Compound	Space group	System	Functional	Remark	Result	measured
MnFe6Ga6	Immm	(010) surface	r2SCAN	on the Ga side of (010), next to Fe	barrier to splitting adsorbed H2O in r2SCAN 0.65 eV; barrier to splitting gaseous H2O in r2SCAN 0.17 eV; energy of H2O's fragments side by side in r2SCAN -1.65 eV; transition-state energy for splitting H2O in r2SCAN 0.17 eV	-
cubic Ga2NTi3 (110)	No. 213	-	r2SCAN	-	surface energy 1.93 J/m²	-
tetragonal Ba8Bi4O3 (001)	No. 139	-	r2SCAN	-	adsorption energy of whole H2O in r2SCAN -0.62 eV	-
Y2Rh2Zn	Immm	(112) surface	r2SCAN	-	work function 3.45 eV	-
YBrF2	R-3m	-	r2SCAN	-	formation energy -3.70 eV per atom	-
rhombohedral Cd3Cu8Zr	No. 160	-	r2SCAN	-	formation energy -0.08 eV per atom	-
monoclinic CdS4Sb2	No. 12	-	DD-RSH-CAM with spin-orbit coupling	-	computed band gap 2.09 eV	-
tetragonal Al2Hf3	No. 136	-	r2SCAN	-	density 10.00 g/cm³; energy above competing phases 37 meV/atom; cohesive energy 5.63 eV/atom; states at Fermi level 0.92 per eV per atom	density 9.941 g/cm³ (X-ray)